hafnium(IV) silicate (HfSiO4) (C2, monoclinic)
functional: DFT (PBE)
⟨dNN⟩ (Hf site, 4-fold coordination): 1.939 Å

HfGe2SiO8 (C2, monoclinic)
functional: DFT (PBE)
⟨dNN⟩ (Hf site, 4-fold coordination): 1.946 Å

HfSiC2 (Cm, monoclinic)
functional: DFT (PBEsol)
⟨dNN⟩ (Hf site, 4-fold coordination): 2.130 Å

HfGe2N4 (Pm, monoclinic)
functional: DFT (PBE)
remark: doubtful
⟨dNN⟩ (Hf site, 4-fold coordination): 2.018 Å

Hf2SSe3 (C2)
functional: DFT (PBEsol)
⟨dNN⟩ (Hf site, 4-fold coordination): 2.473 Å

Ge5HfN8 (Pm, monoclinic)
functional: DFT (PBE)
⟨dNN⟩ (Hf site, 4-fold coordination): 2.007 Å

Li5HfP3 (C2/c)
functional: DFT (PBE)
⟨dNN⟩ (Hf site, 4-fold coordination): 2.504 Å

Ge3Hf3N8 (C2, monoclinic)
functional: DFT (PBEsol)
⟨dNN⟩ (Hf site, 4-fold coordination): 2.084 Å

HfSi2Ge3 (Cm, monoclinic)
functional: DFT (PBE)
⟨dNN⟩ (Hf site, 4-fold coordination): 2.833 Å

Hf3GeSi2N8 (Pm, monoclinic)
functional: DFT (PBEsol)
⟨dNN⟩ (Hf site, 4-fold coordination): 2.011 Å

GeHf2O6 (C2, monoclinic)
functional: DFT (PBEsol)
⟨dNN⟩ (Hf site, 4-fold coordination): 1.985 Å

Au2HfS3 (Cc, monoclinic)
functional: DFT (PBE)
⟨dNN⟩ (Hf site, 4-fold coordination): 2.430 Å